Calculated properties

When Sc₃Ni₂₀P₆ in No. 225 is calculated with PBEsol+DMFT at 600 K with a fixed double counting, the magnetic-ion contribution to the states at the poorer edge of the DMFT gap (0 if there is no gap or a wide band sets it) is 0.00 %.

We ran r2SCAN+DMFT at 600 K with U = 6.2 eV and a fixed double counting on Fe₈Rh₃Pd in No. 71 (u: 6.2, double counting: fixed, bands: r2scan, kelvin: 600) and found that its magnetic-ion contribution to the states at the poorer edge of the DMFT gap (0 if there is no gap or a wide band sets it) is 0.00 %.

When Sr₂FeGaAsO₃ in No. 129 (double counting: following, bands: r2scan, kelvin: 600) is calculated with r2SCAN+DMFT at 600 K, the magnetic-ion contribution to the states at the poorer edge of the DMFT gap (0 if there is no gap or a wide band sets it) is 0.00 %.

We ran PBEsol+DMFT at 600 K with U = 6 eV on Pr₂CoO₄ in No. 64 (u: 6.0, double counting: following, kelvin: 600) (remark: 4f levels left out) and found that its magnetic-ion contribution to the states at the poorer edge of the DMFT gap (0 if there is no gap or a wide band sets it) is 56 %.

We ran PBEsol+DMFT at 600 K on MgScNb₃VN₆ in No. 182 (double counting: following, bands: pbesol, kelvin: 600) and found that its magnetic-ion contribution to the states at the poorer edge of the DMFT gap (0 if there is no gap or a wide band sets it) is 0.00 %.

When TiNb₄Te₈ in No. 194 (double counting: fixed, bands: r2scan, kelvin: 600) is calculated with r2SCAN+DMFT at 600 K with a fixed double counting, the magnetic-ion contribution to the states at the poorer edge of the DMFT gap (0 if there is no gap or a wide band sets it) is 0.00 %.

We ran PBEsol+DMFT at 600 K with a fixed double counting on Hf2Co3As in P63/mmc (double counting: fixed, bands: pbesol, kelvin: 600) and found that its magnetic-ion contribution to the states at the poorer edge of the DMFT gap (0 if there is no gap or a wide band sets it) is 0.00 %.

We ran PBEsol+DMFT at 600 K with a fixed double counting on MgZrCo₄ in No. 216 (double counting: fixed, bands: pbesol, kelvin: 600) and found that its magnetic-ion contribution to the states at the poorer edge of the DMFT gap (0 if there is no gap or a wide band sets it) is 0.00 %.

We ran PBEsol+DMFT at 600 K with a fixed double counting on Nb₂MnB₂ in No. 127 (double counting: fixed, kelvin: 600) and found that its magnetic-ion contribution to the states at the poorer edge of the DMFT gap (0 if there is no gap or a wide band sets it) is 0.00 %.

We ran PBEsol+DMFT at 600 K with a fixed double counting on MgNi₂Pd₅ in No. 123 (double counting: fixed, bands: pbesol, kelvin: 600) and found that its magnetic-ion contribution to the states at the poorer edge of the DMFT gap (0 if there is no gap or a wide band sets it) is 0.00 %.

When Cr₅Si₃ in No. 140 (double counting: fixed, bands: pbesol, kelvin: 600) is calculated with PBEsol+DMFT at 600 K with a fixed double counting, the magnetic-ion contribution to the states at the poorer edge of the DMFT gap (0 if there is no gap or a wide band sets it) is 0.00 %.

When SnV₂O₆ in No. 162 is calculated with PBEsol+DMFT at 600 K, the magnetic-ion contribution to the states at the poorer edge of the DMFT gap (0 if there is no gap or a wide band sets it) is 0.00 %.

We ran r2SCAN+DMFT at 600 K with a fixed double counting on MgNb₄Fe₅Sb₅ in No. 82 (double counting: fixed, bands: r2scan, kelvin: 600) and found that its magnetic-ion contribution to the states at the poorer edge of the DMFT gap (0 if there is no gap or a wide band sets it) is 0.00 %.

When Rh₅V₃O₁₆ in No. 65 (double counting: following, bands: pbesol, kelvin: 600) is calculated with PBEsol+DMFT at 600 K, the magnetic-ion contribution to the states at the poorer edge of the DMFT gap (0 if there is no gap or a wide band sets it) is 0.00 %.

We ran r2SCAN+DMFT at 600 K with a fixed double counting on ScTaFe₄Al₂ in No. 123 (double counting: fixed, bands: r2scan, kelvin: 600) and found that its magnetic-ion contribution to the states at the poorer edge of the DMFT gap (0 if there is no gap or a wide band sets it) is 0.00 %.

When Ni₂Pd₄Te in No. 123 (u: 8.5, double counting: fixed, bands: pbesol, kelvin: 600) is calculated with PBEsol+DMFT at 600 K with U = 8.5 eV and a fixed double counting, the magnetic-ion contribution to the states at the poorer edge of the DMFT gap (0 if there is no gap or a wide band sets it) is 0.00 %.

When FePtSi₂ in No. 11 (j: 0.4, double counting: fixed, bands: pbesol, kelvin: 600) is calculated with PBEsol+DMFT at 600 K with J = 0.4 eV and a fixed double counting, the magnetic-ion contribution to the states at the poorer edge of the DMFT gap (0 if there is no gap or a wide band sets it) is 0.00 %.

When Mn₂FeS₃ in No. 129 (double counting: fixed, bands: pbesol, kelvin: 600) is calculated with PBEsol+DMFT at 600 K with a fixed double counting, the magnetic-ion contribution to the states at the poorer edge of the DMFT gap (0 if there is no gap or a wide band sets it) is 0.00 % and the DMFT lasting moment m averaged over the Mn sites is 4.08 Bohr magnetons.

When MnTiN in No. 129 (double counting: following, bands: r2scan, kelvin: 600) is calculated with r2SCAN+DMFT at 600 K, the magnetic-ion contribution to the states at the poorer edge of the DMFT gap (0 if there is no gap or a wide band sets it) is 0.00 %.

When Co₂B in No. 180 (double counting: fixed, kelvin: 600) is calculated with r2SCAN+DMFT at 600 K with a fixed double counting, the magnetic-ion contribution to the states at the poorer edge of the DMFT gap (0 if there is no gap or a wide band sets it) is 0.00 %.

We ran PBEsol+DMFT at 600 K on Ba3Sc2V2As2O5 in I4/mmm (double counting: following, bands: pbesol, kelvin: 600) and found that its magnetic-ion contribution to the states at the poorer edge of the DMFT gap (0 if there is no gap or a wide band sets it) is 0.00 %.

When Ba₂SrCu₃O₇ in No. 47 (double counting: following, bands: pbesol, kelvin: 600) is calculated with PBEsol+DMFT at 600 K, the magnetic-ion contribution to the states at the poorer edge of the DMFT gap (0 if there is no gap or a wide band sets it) is 0.00 %.

When MnZn₂As₂ in No. 166 (u: 5.4, double counting: fixed, bands: r2scan, kelvin: 600) is calculated with r2SCAN+DMFT at 600 K with U = 5.4 eV and a fixed double counting, the magnetic-ion contribution to the states at the poorer edge of the DMFT gap (0 if there is no gap or a wide band sets it) is 0.00 %.

When Fe₃CoAl₄ in No. 139 (double counting: fixed, bands: r2scan, kelvin: 600) is calculated with r2SCAN+DMFT at 600 K with a fixed double counting, the magnetic-ion contribution to the states at the poorer edge of the DMFT gap (0 if there is no gap or a wide band sets it) is 0.00 %.